{"formula": "amorphous MoO3 with 4.1 OH/nm² (model of the native oxide on Mo)", "case": "reaction O-[C6H11]* + Hf(NMe2)4 → O-Hf(NMe2)3* + [C6H11]NMe2 (Hf(NMe2)4 = tetrakis(dimethylamido)hafnium) at a full inhibitor layer of 3-hexyne (bound by hexyne + H* → C6H11*; 2.7 per nm²), less one molecule per cell,, in-plane cell area 1.46 nm², pressure of the gas 10 Pa", "xc": "transition-state theory on r2SCAN+rVV10", "remark": "not checked against measurements; from a constrained structure, not a true saddle; its electronic state is in doubt; one patch of a glass that a learned potential made; with estimated vibrations", "log₁₀ of the net reaction rate per surface site (s⁻¹) at 150 °C, side reactions ignored": -4.1, "log₁₀ of the net reaction rate per surface site (s⁻¹) at 250 °C, side reactions ignored": -4.0, "log₁₀ of the net reaction rate per surface site (s⁻¹) at 350 °C, side reactions ignored": -3.9}
{"formula": "bare Rh(111)", "case": "reaction SiMe3(NMe2) → C5H14NSi* + H* (by C-H scission; SiMe3(NMe2) = (dimethylamino)trimethylsilane), 0.99 nm² cell, gas at 10 Pa", "xc": "transition-state theory on optB88-vdW//r2SCAN+rVV10", "remark": "r2SCAN+rVV10 missed its lab check on sticking probabilities; assumes that the H is carried off; its electronic state is in doubt; r2SCAN+rVV10's magnetism here may be an artefact; with estimated vibrations", "log₁₀ of the net reaction rate per surface site (s⁻¹) at 150 °C, side reactions ignored": 4.4, "log₁₀ of the net reaction rate per surface site (s⁻¹) at 250 °C, side reactions ignored": 4.3, "log₁₀ of the net reaction rate per surface site (s⁻¹) at 350 °C, side reactions ignored": 4.1, "log₁₀ of the net reaction rate per surface site (s⁻¹) at 450 °C, side reactions ignored": 3.5}
{"formula": "amorphous HfO2 with 6.7 OH per nm²", "case": "reaction O-H* + Hf(NMe2)4 → O-Hf(NMe2)3* + HNMe2 (Hf(NMe2)4 = tetrakis(dimethylamido)hafnium) at a full inhibitor layer of 1,2-ethanedithiol (bound by ethanedithiol + OH* → C2H5S2* + H2O; 3.3 per nm²), 1.19 nm² cell, gas at 10 Pa", "xc": "transition-state theory on rev-vdW-DF2//r2SCAN+rVV10", "remark": "not checked against measurements; a surface atom is drawn up, over an unknown barrier; from a constrained structure, not a true saddle; one patch of a glass that a learned potential made; with estimated vibrations", "log₁₀ of the net reaction rate per surface site (s⁻¹) at 150 °C, side reactions ignored": -18.2, "log₁₀ of the net reaction rate per surface site (s⁻¹) at 250 °C, side reactions ignored": -15.8, "log₁₀ of the net reaction rate per surface site (s⁻¹) at 350 °C, side reactions ignored": -14.1}
{"formula": "amorphous InGaZnO4 with 6.9 OH/nm²", "case": "reaction O-H* + Ru(tmm)(CO)3 → O-Ru(CO)3(tmm·H)* (Ru(tmm)(CO)3 = tricarbonyl(trimethylenemethane)ruthenium) at a full inhibitor layer of aniline (bound by aniline + OH* → C6H6N* + H2O; 4.3 per nm²), less one molecule per cell,, in-plane cell area 1.16 nm², pressure of the gas 10 Pa", "xc": "transition-state theory on rev-vdW-DF2//r2SCAN+rVV10", "remark": "not checked against measurements; one patch of a glass that a learned potential made; other bonds change too; the product can fall back, so it assumes a further step that takes 1 s; the slab has a lower form; with estimated vibrations", "log₁₀ of the net reaction rate per surface site (s⁻¹) at 150 °C, side reactions ignored": -20.8, "log₁₀ of the net reaction rate per surface site (s⁻¹) at 250 °C, side reactions ignored": -19.4, "log₁₀ of the net reaction rate per surface site (s⁻¹) at 350 °C, side reactions ignored": -18.5}
{"formula": "amorphous Al2O3 with 7.2 OH/nm²", "case": "reaction [C5H7O2]* + MoO2Cl2 → Cl* + [C5H7O2]MoO2Cl* at a full inhibitor layer of acetylacetone (enol) (bound by Hacac + OH* → C5H7O2* + H2O; 3.6 per nm²), less one molecule per cell,, in-plane cell area 1.11 nm², pressure of the gas 10 Pa", "xc": "transition-state theory on r2SCAN+rVV10", "remark": "not checked against measurements; a surface atom is drawn up, over an unknown barrier; from a constrained structure, not a true saddle; one patch of a glass that a learned potential made; the product can fall back, so it assumes a further step that takes 1 s; the slab has a lower form; the top may be a constrained point on the way into the layer; with estimated vibrations", "log₁₀ of the net reaction rate per surface site (s⁻¹) at 550 °C, side reactions ignored": -12.3}
{"formula": "amorphous SiO2 with 4.1 OH per nm²", "case": "reaction O-H* + Ru(tmm)(CO)3 → O-Ru(CO)3(tmm·H)* (Ru(tmm)(CO)3 = tricarbonyl(trimethylenemethane)ruthenium) at a full inhibitor layer of phenylphosphonic acid (bound by PhPO3H2 + OH* → PC6H6O3* + H2O; 3.4 per nm²), less one molecule per cell,, 1.45 nm² cell, gas at 10 Pa", "xc": "transition-state theory on HSE06-D3(BJ)//r2SCAN+rVV10", "remark": "not checked against measurements; one patch of a glass that a learned potential made; the product can fall back, so it assumes a further step that takes 1 s; the slab has a lower form; with estimated vibrations", "log₁₀ of the net reaction rate per surface site (s⁻¹) at 150 °C, side reactions ignored": -16.1, "log₁₀ of the net reaction rate per surface site (s⁻¹) at 250 °C, side reactions ignored": -15.7, "log₁₀ of the net reaction rate per surface site (s⁻¹) at 350 °C, side reactions ignored": -15.5}
{"formula": "clean copper (111) surface", "case": "reaction Ru(dmpd)2 → C14H21Ru* + H* (by C-H scission; Ru(dmpd)2 = bis(2,4-dimethylpentadienyl)ruthenium), in-plane cell area 1.48 nm², pressure of the gas 10 Pa", "xc": "transition-state theory on optB88-vdW//r2SCAN+rVV10", "remark": "r2SCAN+rVV10 missed its lab check on sticking probabilities; assumes that the H is carried off", "log₁₀ of the net reaction rate per surface site (s⁻¹) at 150 °C, side reactions ignored": -3.7, "log₁₀ of the net reaction rate per surface site (s⁻¹) at 250 °C, side reactions ignored": -3.1, "log₁₀ of the net reaction rate per surface site (s⁻¹) at 350 °C, side reactions ignored": -2.7, "log₁₀ of the net reaction rate per surface site (s⁻¹) at 450 °C, side reactions ignored": -2.4}
{"formula": "bare TiN(100)", "case": "reaction Ru(EtCp)(NC4H4) → C11H12NRu* + H* (by C-H scission, on the surface's metal atoms; Ru(EtCp)(NC4H4) = (ethylcyclopentadienyl)(pyrrolyl)ruthenium) at a full inhibitor layer of acetic acid (bound by AcOH → C2H3O2* + ½ H2; 5.6 per nm²), 1.78 nm² cell, gas at 10 Pa", "xc": "transition-state theory on rev-vdW-DF2//r2SCAN+rVV10", "remark": "not checked against measurements; from a constrained structure, not a true saddle; its electronic state is in doubt; the final products' energy is unknown; with estimated vibrations", "log₁₀ of the net reaction rate per surface site (s⁻¹) at 150 °C, side reactions ignored": -49.1, "log₁₀ of the net reaction rate per surface site (s⁻¹) at 250 °C, side reactions ignored": -39.9, "log₁₀ of the net reaction rate per surface site (s⁻¹) at 350 °C, side reactions ignored": -33.6}
{"formula": "β-Si3N4(0001) with 6.0 OH and 6.0 NH per nm², carrying the product of Mo(cht)(CO)3 → Mo(cht)(CO)2* + CO", "case": "reaction Mo(cht)(CO)2* + H2 → Mo(cht)(CO)(H2)* + CO, 1.50 nm² cell, gas at 10 Pa", "xc": "transition-state theory on HSE06-D3(BJ)//r2SCAN+rVV10", "remark": "not checked against measurements; a lower path may exist; the precursor's own reaction is doubtful; the slab has a lower form", "log₁₀ of the net reaction rate per surface site (s⁻¹) at 150 °C, side reactions ignored": -15.7, "log₁₀ of the net reaction rate per surface site (s⁻¹) at 250 °C, side reactions ignored": -12.1, "log₁₀ of the net reaction rate per surface site (s⁻¹) at 350 °C, side reactions ignored": -9.7, "log₁₀ of the net reaction rate per surface site (s⁻¹) at 450 °C, side reactions ignored": -8.0}
{"formula": "Cu2O(100) model of the Cu native oxide, with 5.6 bridging OH sites per nm²", "case": "reaction O-H* + Ru(EtCp)2 → O-Ru(EtCp)* + EtCpH (Ru(EtCp)2 = bis(ethylcyclopentadienyl)ruthenium), in-plane cell area 1.43 nm², pressure of the gas 10 Pa", "xc": "transition-state theory on HSE06-D3(BJ)//r2SCAN+rVV10", "remark": "r2SCAN+rVV10 missed its lab check on sticking probabilities", "log₁₀ of the net reaction rate per surface site (s⁻¹) at 150 °C, side reactions ignored": -16.4, "log₁₀ of the net reaction rate per surface site (s⁻¹) at 250 °C, side reactions ignored": -13.0, "log₁₀ of the net reaction rate per surface site (s⁻¹) at 350 °C, side reactions ignored": -11.0, "log₁₀ of the net reaction rate per surface site (s⁻¹) at 450 °C, side reactions ignored": -9.6}
{"formula": "clean ruthenium (10-10) surface", "case": "reaction Ru(EtCp)2 → C14H17Ru* + H* (by C-H scission; Ru(EtCp)2 = bis(ethylcyclopentadienyl)ruthenium), in-plane cell area 0.92 nm², pressure of the gas 10 Pa", "xc": "transition-state theory on optB88-vdW//r2SCAN+rVV10", "remark": "r2SCAN+rVV10 missed its lab check on sticking probabilities; assumes that the H is carried off; crowded by its periodic images; its electronic state is in doubt; r2SCAN+rVV10's magnetism here may be an artefact; the adsorbed molecule has a nearly broken bond", "log₁₀ of the net reaction rate per surface site (s⁻¹) at 150 °C, side reactions ignored": 4.2, "log₁₀ of the net reaction rate per surface site (s⁻¹) at 250 °C, side reactions ignored": 4.1, "log₁₀ of the net reaction rate per surface site (s⁻¹) at 350 °C, side reactions ignored": 4.1, "log₁₀ of the net reaction rate per surface site (s⁻¹) at 450 °C, side reactions ignored": 4.1}
{"formula": "hydroxylated monoclinic ZrO2(-111), with 4.5 bridging OH per nm², carrying the product of O-H* + Ru(PhEt)(Et-chd) → O-Ru(PhEt)(Et-chd·H)*", "case": "reaction Ru(PhEt)(Et-chd·H)* + H2 → RuH(PhEt)* + Et-chd·H2, 1.33 nm² cell, gas at 10 Pa", "xc": "transition-state theory on r2SCAN+rVV10", "remark": "not checked against measurements; a lower path may exist; its electronic state is in doubt; the saddle may be that of another motion; with estimated vibrations", "log₁₀ of the net reaction rate per surface site (s⁻¹) at 150 °C, side reactions ignored": -10.1, "log₁₀ of the net reaction rate per surface site (s⁻¹) at 250 °C, side reactions ignored": -7.2, "log₁₀ of the net reaction rate per surface site (s⁻¹) at 350 °C, side reactions ignored": -5.3, "log₁₀ of the net reaction rate per surface site (s⁻¹) at 450 °C, side reactions ignored": -3.8}
{"formula": "clean cobalt (0001) surface", "case": "reaction C6H17N2Si* → CH2* + C5H15N2Si* at a full inhibitor layer of bis(dimethylamino)dimethylsilane (bound by SiMe2(NMe2)2 → SiC6H17N2* + ½ H2; 0.7 per nm²), simulation cell cross-section 1.47 nm²", "xc": "transition-state theory on optB88-vdW//r2SCAN+rVV10", "remark": "r2SCAN+rVV10 missed its lab check on layers' densities and losses; faster ways of decomposing weren't searched; the product can fall back, so it assumes a further step that takes 1 s; the products may lie far above their lowest places; with estimated vibrations", "log₁₀ of the net reaction rate per surface site (s⁻¹) at 150 °C, side reactions ignored": 0.4, "log₁₀ of the net reaction rate per surface site (s⁻¹) at 250 °C, side reactions ignored": 0.2, "log₁₀ of the net reaction rate per surface site (s⁻¹) at 350 °C, side reactions ignored": 0.1, "log₁₀ of the net reaction rate per surface site (s⁻¹) at 450 °C, side reactions ignored": 0.0}
{"formula": "clean tungsten (110) surface", "case": "reaction Hf(NEtMe)4 → C12H31HfN4* + H* (by C-H scission; Hf(NEtMe)4 = tetrakis(ethylmethylamido)hafnium) at a full inhibitor layer of butanethiol (bound by BuSH → C4H9S* + ½ H2; 6.1 per nm²), less one molecule per cell,, in-plane cell area 1.48 nm², pressure of the gas 10 Pa", "xc": "transition-state theory on optB88-vdW//r2SCAN+rVV10", "remark": "not checked against measurements; a higher saddle may lie on the way; assumes that the H is carried off; the reference layer relaxed to a lower form; with estimated vibrations", "log₁₀ of the net reaction rate per surface site (s⁻¹) at 150 °C, side reactions ignored": -24.2, "log₁₀ of the net reaction rate per surface site (s⁻¹) at 250 °C, side reactions ignored": -21.0, "log₁₀ of the net reaction rate per surface site (s⁻¹) at 350 °C, side reactions ignored": -18.8}
{"formula": "(2×1)-reconstructed Si0.5Ge0.5(100) with each dimer atom capped by one Cl", "case": "reaction Cl* + PH2(tBu) → H* + PH(tBu)Cl (PH2(tBu) = (tert-butyl)phosphine), in-plane cell area 1.22 nm², pressure of the gas 10 Pa", "xc": "transition-state theory on optB88-vdW//r2SCAN+rVV10", "remark": "r2SCAN+rVV10 missed its lab check on sticking probabilities; a lower path may exist; a lower, reacted state exists; one random arrangement of the alloy; with estimated vibrations", "log₁₀ of the net reaction rate per surface site (s⁻¹) at 150 °C, side reactions ignored": -19.1, "log₁₀ of the net reaction rate per surface site (s⁻¹) at 250 °C, side reactions ignored": -15.4, "log₁₀ of the net reaction rate per surface site (s⁻¹) at 350 °C, side reactions ignored": -12.9, "log₁₀ of the net reaction rate per surface site (s⁻¹) at 450 °C, side reactions ignored": -11.1}
{"formula": "disordered RuO2 on Ru(0001) with an OH density of 3.8 nm⁻² (ruthenium native-oxide model)", "case": "reaction MoCl5 → MoCl4* + Cl* at a full inhibitor layer of acetylacetone (enol) (bound by Hacac + OH* → C5H7O2* + H2O; 2.5 per nm²), in-plane cell area 1.57 nm², pressure of the gas 10 Pa", "xc": "transition-state theory on r2SCAN+rVV10", "remark": "not checked against measurements; one patch of a glass that a learned potential made; the product can fall back, so it assumes a further step that takes 1 s; with estimated vibrations", "log₁₀ of the net reaction rate per surface site (s⁻¹) at 250 °C, side reactions ignored": 3.8, "log₁₀ of the net reaction rate per surface site (s⁻¹) at 400 °C, side reactions ignored": 0.4, "log₁₀ of the net reaction rate per surface site (s⁻¹) at 550 °C, side reactions ignored": -2.3}